bare Mo(110) versus dried amorphous SiO2, with strained, exposed Si and 1.4 free OH per nm², initial uptake of MoCl5 after the inhibitor aniline (100 Pa; a full layer wherever it stays), precursor pressure of 10 Pa | transition-state theory on optB88-vdW//r2SCAN+rVV10 (no better than guessing on published processes) (remark: r2SCAN+rVV10 missed its lab check on sticking probabilities; first steps on ideal surfaces, not a film's selectivity; one patch of a glass that a learned potential made; the slab has a lower form; this approach missed its lab check on selectivity; uptake on dried SiO2 is rough) | log10 of the uptake rate on Mo(110) over that on dried SiO2 (550 °C): -1.8
HCl adsorbed on α-quartz SiO2(0001) with 9.7 F per nm², coverage 0.70 per nm², intact | RPA@PBEsol//r2SCAN+rVV10 (remark: not checked against measurements) | E_ads (negative for stable adsorption): -0.13 eV
gaseous CH2=CHCN, name: acrylonitrile | ωB97X-D3(BJ) | zero-point energy EZP: 1.396 eV | lowest harmonic vibrational frequency: 237 cm-1 | highest harmonic frequency ω_max: 3277 cm-1
InGaZnO4 (R3m) with Si on 11.1% of the Zn sites (1.4×10²¹ cm⁻³), crystal with Ga and Zn in separate layers, periodic array of neutral dopants, at the undoped r2SCAN lattice, no spin-orbit coupling | HSE06 on r2SCAN geometries (remark: not checked against measurements) | number of conduction-band electrons per donor: 2 | computed energy gap of the pure host crystal: 2.995 eV
reaction step from Al(CH3)3* and MoBr4* to Al(CH3)3Br* and MoBr3* on the Mo(110) facet | r2SCAN+rVV10//rev-vdW-DF2 (remark: the same calculation in rev-vdW-DF2 missed its lab check; close to its periodic image, so may depend on the cell's size; only an estimate, as no saddle converged; a reactant or product has no intact minimum) | Ea relative to separately adsorbed reactants: 0.31 eV
cluster of 6 Pd atoms on the bare TiN(100) surface, lowest-energy structure found, unreacted with the surface | r2SCAN+rVV10 (remark: this method missed its lab check; a larger cell may hold a lower, longer shape) | per-atom atomisation energy of the adsorbed cluster into gas-phase atoms, leaving the clean slab: 3.58 eV | fragmentation energy into adsorbed clusters of 4 and 2 atoms: 1.25 eV | fragmentation energy into adsorbed clusters of 3 and 3 atoms: 1.60 eV
beta-Si3N4, substitutional Mn impurity at the Si site, N↑ − N↓ equivalent to 3 μB at q = 0 and 4 μB at q = -1 | HISS | mass-weighted displacement ΔQ between charge states 0 and -1: 1.18 amu^½ Å | largest atom displacement on changing charge state, 0/-1: 0.12 Å
a-HfO2 slab with 6.7 surface OH per nm², reaction O-H* + HfCp2Me2 → O-Hf(C5H5)2Me* + CH4 (HfCp2Me2 = bis(cyclopentadienyl)dimethylhafnium) at a full inhibitor layer of bis(dimethylamino)dimethylsilane (bound by SiMe2(NMe2)2 + H* → SiC4H12N* + C2H7N; 1.7 per nm²), less one molecule per cell,, 1.19 nm² surface unit cell | HSE06-D3(BJ)//r2SCAN+rVV10 (remark: not checked against measurements; one patch of a glass that a learned potential made) | transition-state energy referenced to the reactants at infinite separation: -0.25 eV | energy barrier with respect to the adsorbed state: 1.19 eV | ΔETS, inhibited minus uninhibited surface, each at its best site: 0.23 eV | final-state energy with products adsorbed, relative to reactants at infinite separation: -2.60 eV | reaction energy to the fully separated products, referenced to the separated reactants: -2.32 eV
monoclinic ZrO2 in P21/c, substitutional Ge impurity at the Zr site neighboring a substitutional Cl impurity at the O site, defect charge +1, O site with CN = 3, host d(O–Zr) = 2.05–2.16 Å | DFT (r2SCAN) (remark: such values missed their lab check) | O 1s binding energy shift relative to defect-free bulk in the initial-state approximation (single atom 5.2 Å from the defect centre): 0.34 eV | O 1s binding energy shift relative to defect-free bulk in the initial-state approximation (single atom 5.4 Å from the defect centre): 0.36 eV
isolated system of one neutral krypton atom and one neutral strontium atom, ΔE = E_pair − ΣE_atom, lowest electronic state identified | scalar-relativistic r2SCAN (remark: not checked against measurements) | pair interaction energy at an interatomic distance of 0.7 Å: 686.8 eV | pair interaction energy at an interatomic distance of 0.8 Å: 433.0 eV | pair interaction energy at an interatomic distance of 0.9 Å: 287.7 eV | pair interaction energy at an interatomic distance of 1 Å: 196.4 eV | pair interaction energy at an interatomic distance of 1.1 Å: 136.2 eV | pair interaction energy at an interatomic distance of 1.2 Å: 95.99 eV
attack of an F⁻ ion on Ge(GeH3)2(OH)–H (a cluster mimicking germanium) with Ge–H bond cleavage under aqueous conditions, 3 further explicit waters, etchant at 1 mol/L, a second alternative to the lowest path found, direct path with no adduct | LC-ωPBE-D3(BJ)/SMD//B3LYP-D4 (remark: this method missed its lab check; ωB97M-V's barriers for Ge and SiGe are far above those from measured etch rates) | ΔG‡(25 °C, largest rise from reactants or any earlier minimum): 159.5 kJ mol⁻¹
free-standing monolayer 2H-MoS2 | dielectric-dependent range-separated hybrid r2SCAN | computed E_gap: 2.75 eV